clean Si(111) 2×2 surface with Si adatoms, reaction BH3(g) → BH2* + H* (dissociative adsorption; BH2 goes to the Si rest atom and H to the Si adatom) at an adatom and the nearest rest atom (bare Si and bare Si), 1.54 nm² slab cell by r²SCAN+rVV10 (remark: not checked against measurements) → reactant adsorption energy (negative if bound) -1.61 eV, reaction energy from separated reactants to product -1.71 eV
otherwise H-terminated Si(110), reaction PH3(g) → PH2* + H* (dissociative adsorption; PH2 goes to the Si atom and H to the Ge atom) at two bonded surface atoms (bare Si and bare Ge), 1.25 nm² slab cell by HSE06-D3(BJ)//r²SCAN+rVV10 with a CCSD(T) cluster correction (remark: not checked against measurements) → reactant adsorption energy (negative if bound) -1.08 eV, reaction energy from separated reactants to product -2.06 eV
adsorbate-free α-Al2O3(0001), etch step CHF3(g) → CF2 (near the surface, with no covalent bond to it) + F (on 1 Al) + H (on 1 O) (CHF3 breaking its C-F bond), lateral cell area of 1.37 nm² by HSE06-D3(BJ)//r²SCAN+rVV10 (remark: not checked against measurements) → reactant adsorption energy before reaction (negative means binding) -0.73 eV, reaction energy relative to the separated reactants -0.12 eV
α-cristobalite SiO2(101) surface with 4.9 single silanols/nm², etch step (*NH)(*O)2SiF + CH3F(g) → (*NH)(*O)SiF2 + *OCH3 (CH3F breaking the Si-O back bond; NH in place of one of the site's O neighbours), periodic slab with a lateral area of 1.63 nm² by HSE06-D3(BJ)//r²SCAN+rVV10 (remark: not checked against measurements) → E_ads of the reactant (negative if bound) -0.41 eV, product energy relative to the separated reactants 1.11 eV, energy of reaction from isolated reactants to product at the most favorable site sampled 0.35 eV
β-Si3N4(0001) slab capped with 6.0 NH2/nm² and 6.0 NH/nm², etch step (*N)SiF3 + MeOH(g) → *NH + SiF3(OCH3)(g) (MeOH breaking the last Si-N back bond; once the site has reacted with 2 HF; the site also has a dative bond), periodic slab with a lateral area of 1.50 nm² by r²SCAN+rVV10 (remark: not checked against measurements; the reference surface relaxed to a lower form) → E_ads of the reactant (negative if bound) -0.58 eV, E(separated products) − E(separated reactants) -0.24 eV, ΔE_rxn from isolated reactants to adsorbed products (before desorption) -1.06 eV, desorption energy of the gas-phase product 0.82 eV
otherwise H-covered Ge(001)-2×1, strained by −3.0% in its plane, reaction B2H6(g) → BH3* + BH3(g) (dissociative adsorption) at the two atoms of one dimer (bare Ge and bare Ge), 2.41 nm² cell by r²SCAN+rVV10 (remark: not checked against measurements) → reactant adsorption energy (negative if bound) -0.31 eV, energy of reaction between isolated reactants and isolated products 1.10 eV, reaction energy at the most stable site found, from separated reactants to separated products 0.64 eV
hydroxylated monoclinic ZrO2(-111), with 4.5 bridging OH per nm², reaction O-HfCl3* + H2O → O-HfCl2(OH)* + HCl (co-reactant's ligand exchange; following O-H* + HfCl4 → O-HfCl3* + HCl; the grafted Hf is bonded to two O and one OH of the surface), 1.33 nm² cell by ωB97M-V//r²SCAN+rVV10 (remark: not checked against measurements) → reactant adsorption energy (negative if bound) -1.39 eV, energy of reaction between isolated reactants and isolated products 0.46 eV, reaction energy at the most stable site found, from separated reactants to separated products 0.07 eV
AlN(10-10), outermost Al atoms each bonded to one NH2, outermost N atoms each bonded to one H, reaction N-AlMe2* + N2H4 → N-AlMe(NHNH2)* + CH4 (co-reactant's ligand exchange; following N-H* + AlMe3 → N-AlMe2* + CH4; the grafted Al is bonded to one N and one NH2 of the surface), 0.93 nm² slab cell by RPBE//r²SCAN+rVV10 (remark: not checked against measurements) → reactant adsorption energy (negative if bound) 0.17 eV, energy of reaction between isolated reactants and isolated products -0.80 eV, reaction energy at the most stable site found, from separated reactants to separated products -0.96 eV, energy of reaction from isolated reactants to adsorbed products, before any product desorbs -0.72 eV, product desorption energy -0.08 eV
GaN(10-10) passivated with a single OH on every outermost Ga and a single H on every outermost N, etch step *Ga + *OH + HF(g) → *Ga-F + H2O(g) (HF turning OH into H2O), periodic slab with a lateral area of 0.99 nm² by RPBE//r²SCAN+rVV10 (remark: not checked against measurements) → E_ads of the reactant (negative if bound) -0.45 eV, E(separated products) − E(separated reactants) -0.31 eV, reaction energy from separated reactants to separated products at the most favorable site found -0.32 eV, ΔE_rxn from isolated reactants to adsorbed products (before desorption) -0.12 eV, desorption energy of the gas-phase product -0.19 eV
H-covered Si(001)-2×1, with one C atom just under the site, reaction SiCl2(g) + H* → SiHCl2* (insertion in a surface bond) at a surface Si atom, 2.36 nm² cell by r²SCAN+rVV10 (remark: not checked against measurements) → reactant adsorption energy (negative if bound) -0.57 eV, reaction energy from separated reactants to product -1.94 eV